First-principles data

At the PBE level, HfNbMo2Co4Si4 (Pm) shows an energy of mixing from NbMoCo2Si2 and HfMoCo2Si2 in the Pmn21 structure of -0.741 meV/atom.